According to hybrid DFT (HSE06), Mg_Ag in Ag3SSe3Ta [R3m] (1 in 12) has a cell parameter a of 8.802 Å, a c of 11.09 Å, an avg. dopant–NN distance (4 neighbors) of 2.549 Å and a per-atom volume change ΔV/V0 of 0.469 %.
At the DFT (PBEsol) level, the (010) surface of NbWAl6 [C2/m] (5.8 Å film) shows an electron work function of 4.4 eV.
At the DFT (PBEsol) level, CrW8 [I4/mmm] (remark: without LO-TO splitting) shows a highest Γ-point phonon frequency of 261 cm-1.
At the r2SCAN+SOC level, the (100) surface plane of α-NbPt3 (6.8 Å film) shows a DOS within ~0.2 eV of EF of 0.461 states/eV per atom.
At the r2SCAN+SOC level, v_La^0 in AsLaPt [P6_3/mmc] (24-atom cell, from the pure elements) (remark: doubtful: it includes the strain energy of another functional's geometry) shows a formation energy E_f of 5.0 eV.
According to rVV10, an isolated sheet of Hf3PtS8 [P2/m] (1 layer) has a direction-averaged hole mass mh (harmonic mean) of 0.475 m0.
At the PET-OMat-S (machine-learned potential) level, Fe4IrRu4 [I4/mmm] shows an elastic constant C44 of 215.5 GPa, a maximum zone-centre vibrational frequency of the computational cell of 269.7 cm-1, an E_mix (ref. IrRu8 and IrFe8, both I4/mmm) of 30.18 meV/atom, a VRH Poisson's ratio of 0.230, a longitudinal wave velocity of the polycrystalline aggregate of 6.188 km/s and a transverse elastic wave velocity in the polycrystal of 3.665 km/s.
At the hybrid DFT (HSE06) level, v_Cu^0 in Cu2Ga2Y [I4/mmm] (25-atom cell) shows a DOS within ~0.4 eV of EF of 0.432 states/eV per atom.
At the DD-RSH-CAM level, a neutral Al vacancy in Al2O3 [Cm] (30-atom cell) shows a calculated energy gap between occupied and unoccupied states of 3.526 eV, a M_tot per cell of 3 Bohr magnetons and a highest spin moment of any atom of 0.785 Bohr magnetons.
At the hybrid DFT (HSE06) level, Co_Sn in α-tin [Fd-3m] (1 in 32) shows a highest spin moment of any atom of 2.293 Bohr magnetons.
At the PET-OMat-S (machine-learned potential) level, BaBiCa [P4/nmm] shows an atomic volume of 40 Å3/atom.
At the sX-LDA level, a (11-20)-oriented film of BRbS2 (about 8 Å thick, with Na for the outermost Rb) shows a calculated VBM–CBM gap of 3.5 eV.